First-principles data

## La₂RhTl₈ (P4/mmm)
r²SCAN results
interband ε2 at 3 eV: 10
interband ε2 at 5 eV: 5.6

## Ca₂W₃O₈ (Cm)
r2SCAN+U results
per-atom electron population of the occupied W(5d) states: 3.7
centroid of the occupied W 5d PDOS (E_VBM = 0): -4.06 eV
per-atom electron population of the occupied O(2p) states: 5.0
centroid of the occupied O 2p PDOS (E_VBM = 0): -4.55 eV

## Ti₂CoNiIr₂Al₂ (P-4m2)
r²SCAN results
per-atom electron population of the occupied Ti(3d) states: 2.9
DOS-weighted average of E − EF over occupied Ti 3d states: -2.95 eV
per-atom electron population of the occupied Co(3d) states: 7.8
DOS-weighted average of E − EF over occupied Co 3d states: -2.45 eV
per-atom electron population of the occupied Ni(3d) states: 8.9
DOS-weighted average of E − EF over occupied Ni 3d states: -2.27 eV

## YCuSnSe2S (Cmcm)
r²SCAN results
mean atomic volume: 22.6 Å³/atom